First-principles data

Nb7Ru6B8 [#175], at the r2SCAN equilibrium geometry by PBEsol + Boltzmann transport with a constant mean free path (remark: the same calculation in r2SCAN missed its lab check; so anisotropic that a polycrystal's value can lie far from the mean) => Hall carrier density at 295 K from the absolute value of the average Hall coefficient 1.94 ×10²² cm⁻³, μ_Hall/ℓ (T = 295 K, MFP ℓ in nm) 1.44 cm²/(V s)
melt-quenched amorphous InGaZnO4 (quench rate 270 K/ps), Ga atom (neighbours O at 1.86, 1.91, 1.96 and 2.01 Å; H at 1.71 Å; nearest metal Ga at 3.01 Å; 1.71 Å from the defect) at an O vacancy holding one H (charge +1; as H on metal; the missing O was bonded to 2 In and 2 Ga; nearest metals Ga at 1.8 Å, In at 2.1 Å, Ga at 2.3 Å, In at 2.5 Å and In at 3.6 Å) by LAK ΔSCF on r2SCAN geometries (remark: not checked against measurements; a learned potential made the glass; without the cell's charged background, about 0.2 eV higher per unit of positive charge) => EB(Ga 2p) − ⟨EB(Ga 2p, defect-free film)⟩ 0.37 eV
TiC (100), bare, butanethiol adsorbed, 1.21 nm² surface unit cell, gas-phase pressure of 10 Pa by transition-state theory on r2SCAN+rVV10 (remark: not checked against measurements) => common logarithm of the fraction of sites occupied by the intact molecule at equilibrium at 250 °C, disregarding reactions -4.2
extra O atom at an interstitial site in a stack of monoclinic HfO2(010) between TiN(001) electrodes, separation of 2.1 Å from the electrode's top atomic plane facing interface 1, areal concentration 9.4×10¹³ cm⁻² by r²SCAN (remark: one site in one model; the defect moves or rebonds away from this site; includes another atom's leaving its site; includes a wider rearrangement of the stack; only its sign was checked against measurements) => ΔSBH for electrons (positive = increase in effective work function) 0.59 eV
SiO2/GaN (polar faces), O atom (bonded to 2 Si at 1.63 to 1.65 Å with an angle of 140°; 3.2 Å from the defect's centre; 2.3 Å into the amorphous SiO2 from the interface at the Ga face (0001) of GaN) at an O vacancy (charge 0; 4.4 Å into the amorphous SiO2 from the interface at the Ga face (0001) of GaN) in a stack by PBEsol ΔSCF on HSE06 geometries (remark: atoms' shifts narrowly missed their lab check; one small model of the interface) => defect-induced shift in the O 1s binding energy of the same atom -0.01 eV, ΔEB^initial(O 1s) vs. the same atom without the defect 0.02 eV, ΔEB^final(O 1s), screening term only, vs. the same atom without the defect -0.03 eV
Ga adatom on free-standing graphene with a divacancy by HSE06+rVV10 on r2SCAN+rVV10 geometries (remark: not checked against measurements; leaving the opening costs more) => through-plane migration barrier across the sheet from the deepest site 3.00 eV
CH2CHCHCH2O adsorbed on Ru(0001) by rev-vdW-DF2 => net Bader charge of the adsorbate -0.75 e, ΔΦ (after minus before adsorption) at one adsorbate per 1.02 nm² -0.76 eV, upper end of the adsorbate's harmonic vibrational spectrum 3070 1/cm
glassy SiO2, reaction Si-O + HBr → Si-Br + H-O of one molecule with one Si-O bond, for one representative 1.61 Å Si–O bond, attacked Si coordinated by 4 O, leaving O by 2 Si, Si–O–Si angle 158° by r2SCAN+rVV10 (remark: barely checked against measurements; a learned potential made the glass; probably about 0.2 eV too low, to judge by coupled cluster on molecules) => reaction barrier measured from the free molecule and the empty glass 1.60 eV, reaction barrier measured from the molecule's most stable state beside the bond 1.94 eV
RP-structured Ca2TiO4, stress-free, space group Pbca, the ideal Ruddlesden-Popper cell's axes a ≤ b, single domain at 0 K and fixed strain by GGA-PBEsol (remark: the same calculation in r2SCAN+rVV10 missed its lab check) => large-signal permittivity along b over ±1 MV/cm 80.8, field-induced polarization along b at 1 MV/cm 7.06 μC/cm², energy stored per unit volume in a 1 MV/cm field parallel to b 3.40 J/cm³
the gas-phase ion-pair formation e⁻ + Zr(SiH3)Cl3 → Zr(SiH3)Cl2⁺ (rearranged) + Cl⁻ + e⁻ by B2GP-PLYP-D3(BJ)//ωB97X-D3(BJ) (remark: not checked against measurements) => thermodynamic energy threshold E_thr at 0 K 8.68 eV
In-Ga-O in the amorphous phase (In:Ga at. ratio 3:1), O atom (bonded to 2 In and 1 Ga; 2.66 Å from the defect) at an O vacancy holding one H (charge +1; as H on metal; the missing O was bonded to 2 In and 2 Ga; nearest metals Ga at 2.0 Å, In at 2.1 Å, Ga at 2.3 Å, In at 2.7 Å and Ga at 3.3 Å) by LAK on r2SCAN geometries (remark: such values missed their lab check; a learned potential made the glass) => NQCC C_Q for ¹⁷O 4.03 MHz
Cl substituting for Si at the tetragonal MoSi2(110)/Ti-terminated TiN(111) coincidence interface, 1 solute per 0.71 nm², 4:9 surface unit cell match, twist angle 0.1°, TiN strain 0.9% and 0.6% by r²SCAN (remark: not checked against measurements; an idealized interface, with no sites tried inside the TiN) => energy of the solute at its most stable segregation site minus that on a substitutional site in bulk MoSi2 -1.66 eV
an O vacancy near the interface of nitrided SiO2 on the polar faces of 4H-SiC, 5.4 Å into the amorphous SiO2 from interface 2, the C face, (000-1), of 4H-SiC against nitrided SiO2, at a site bonded to 2 Si, Fermi level at the VBM of 4H-SiC, against O2 molecules by HISS (remark: one site in one model; a lower state of another sort isn't counted; not converged with the cell's size; not checked against measurements) => ΔEf, charge state +2 4.07 eV
the gas-phase dissociative electron attachment e⁻ + Ni(OH) → Ni⁻ + OH by r2SCAN-D4//ωB97X-D3(BJ) (remark: not checked against measurements; the double hybrid and the other functionals disagree) => thermodynamic energy threshold E_thr at 0 K 2.44 eV
gas-phase reaction Mo(vinyl)F5 → MoF5 + vinyl by PBE0-D3(BJ) => Mo-C bond length to the leaving ligand in the reactant 2.103 Å, total bond order to the leaving ligand (Wiberg-Mayer analysis) 0.88, relaxed stretching force constant of the bond being broken 210 N/m, net Bader charge on the leaving group in the reactant -0.09 e, electronic dissociation energy to frozen fragments 252 kJ/mol
the reaction ring-C6* → chain-C6* on Al/Sc-terminated Al3Sc(111), chain-C6: a chain of bare carbon atoms, ring-C6: a ring of bare carbon atoms by optB88-vdW//rev-vdW-DF2 (remark: the same calculation in rev-vdW-DF2 missed its lab check) => energy barrier for the surface reaction from the adsorbed initial state 1.42 eV